Computed values

Task: estimate the HSE06-D3(BJ)//r2SCAN+rVV10 with a CCSD(T) cluster correction result for the reaction GeCl2(g) + H* → GeHCl2* (insertion in a surface bond) at a surface Ge atom on H-passivated Ge(111) (A = 1.25 nm² per surface cell) (remark: not checked against measurements).
Answer: activation barrier (from the adsorbed state) 1.09 eV, transition-state energy (relative to the separated reactants) 0.60 eV, reverse barrier 1.81 eV and overall barrier (largest rise from any state to a later one) 1.09 eV

Task: estimate the r2SCAN + T-matrix and Boltzmann transport result for oxygen vacancies in ZnInGaO4 [R3m, rhombohedral] (ordered model, O site with 1 Ga and 3 Zn neighbors, q = +2, defect density 1e20 cm⁻³, without phonon-carrier scattering) (remark: this method missed its lab check on dopants that give free carriers; the defect's scattering is probably a little low; the real, disordered material conducts heat much less well; a lower structure may have been missed; this charge state may not be the stable one).
Answer: mean phonon-defect scattering rate (0.5 THz) 0.052 ns⁻¹, mean phonon-defect scattering rate (1 THz) 0.83 ns⁻¹, mean phonon-defect scattering rate (1.5 THz) 4.8 ns⁻¹ and mean phonon-defect scattering rate (2 THz) 36 ns⁻¹

Q: What does ωB97M-V/SMD//B3LYP-D4 give for Si(OSiH3)(OH)F-OSiH3 (SiO2 cluster model) + H3PO4 + H3O⁺ at TS1 of aqueous Si-O bond cleavage (3 further explicit waters, etchant at 1 mol/L, its parts already together, associative path; at this point: Si-O forms)?
A: The Si-O Wiberg bond order (bond to the leaving group) is 0.70, the intrinsic atomic orbital charge on the central Si is 1.94 e, the intrinsic atomic orbital charge on the leaving O is -1.02 e and the Si-O Wiberg bond order (forming bond) is 0.23.

Q: What does r2SCAN give for a tin–gold defect pair (Sn_{Si}–Au_{Si}) in Si-I (spin magnetic moments of 1 and 0 μB in charge states 0 and -1, respectively) (remark: such energies were too low in their lab check)?
A: The vertical emission energy if radiative (electron capture at charge 0) is 0.08 eV, the vertical photoionization energy (electron release from charge -1) is 0.28 eV, the vertical emission energy if radiative (hole capture at charge -1) is 0.49 eV and the vertical photoionization energy (hole release from charge 0) is 0.69 eV.

Task: estimate the DD-PBE0 on HSE06 geometries result for yttrium replacing lanthanum in hexagonal La2O3 [P-3m1, trigonal] (charge +1, spin 1/2, about C1 symmetry, nucleus: La with 7 O at 2.32 to 2.80 Å, 2.8 Å from the atom with the most spin).
Answer: net spin on the atom (in its Voronoi cell) -0.004 electrons

Q: What does HSE06 give for a silicon–molybdenum defect pair (Si_{In}–Mo_{In}) in c-In2O3 (charge +2, spin 1, on the In site with 6 O at a mean 2.19 Å and the In site with 6 O at a mean 2.19 Å, about C1 symmetry)?
A: The net spin on all the In atoms is 0.06 electrons, the net spin on all the Mo atoms is 1.61 electrons, the net spin on all the O atoms is 0.33 electrons and the net spin on all the Si atoms is 0.00 electrons.

Task: estimate the PBEsol on HSE06 geometries result for a lanthanum–gallium defect pair (La_{Zr}–Ga_{Zr}) in m-ZrO2 (charge -1, spin 1/2, about C1 symmetry, nucleus: O with 3 Zr at 2.06 to 2.14 Å, 2.71 Å from the atom with the most spin) (remark: this charge is never the stable one).
Answer: isotropic ¹⁷O hyperfine coupling a -3.81 MHz, axial ¹⁷O hyperfine coupling b (A∥ = a + 2b) -4.71 MHz, quadrupole coupling eQVzz/h of ¹⁷O -0.35 MHz and net spin on the atom (in its Voronoi cell) 0.029 electrons

Q: What does RPBE on rescaled rev-vdW-DF2 geometries give for Ir substituting for one Ni atom at a depth of 4.3 Å in Al-terminated NiAl(100) (remark: the same calculation in rev-vdW-DF2 missed its lab check on pure metals; the clean slab may be magnetic)?
A: The substitution energy (Ir taken from solid Ir, Ni returned to ferromagnetic solid Ni) is -0.48 eV.

Q: What does RPBE//r2SCAN+rVV10 give for the removal of one surface atom as AgO(g) on Ag(100) surface carrying 0.8 adsorbed oxygen atoms per nm², with no termination before adsorption (surface area of 1.33 nm² per cell) (remark: not checked against measurements; an upper bound)?
A: The removal energy (at the easiest site found, with any ligands taken from the surface) is 3.38 eV.

Q: What does r2SCAN with HSE06 band edges give for a manganese interstitial defect in orthorhombic perovskite PbZrO3 [Pbam, orthorhombic] (remark: a lower state may be missing; a charge may not be stable; a further charge may be stable)?
A: The lowest stable charge is -5 e.

Q: What does r2SCAN+rVV10 give for O3 on alpha-Al2O3(0001) bearing 5.1 singly coordinated OH and 5.1 bridging OH per nm² (not dissociated, surface concentration 0.73E14 cm-2) (remark: a bond of the surface opens)?
A: The deformation energy of the surface is 1.07 eV, the deformation energy of the adsorbate is 0.20 eV, the interaction energy of the deformed adsorbate and surface is -1.76 eV, the nonlocal dispersion term of the adsorption energy is -0.25 eV, the zero-point energy change on adsorption is 0.07 eV and the highest harmonic wavenumber of the adsorbate is 1313 cm-1.

Task: estimate the r2SCAN+rVV10//rev-vdW-DF2 result for the reaction acac* → CH3CCHC(CH3)O* + O* on Al/Ru-terminated RuAl(110) (acac: acetylacetonate) (remark: not checked against measurements; the slab's lower magnetic state isn't used).
Answer: reaction energy (each species adsorbed separately) -0.71 eV